First-principles data

r2SCAN meta-GGA run on CsGa(SeO4)2 (space group C2/m) finished: electron effective mass along the b axis = 0.41 mₑ, m_e* at 10° from a = 0.64 mₑ, effective electron mass at 10° to the ab-plane normal = 0.92 mₑ